At the OFR2 level, Rh4CuAl3 in Pmmm (at 3 GPa) shows a density of states within about 0.2 eV of the Fermi level of 0.421 states/eV per atom.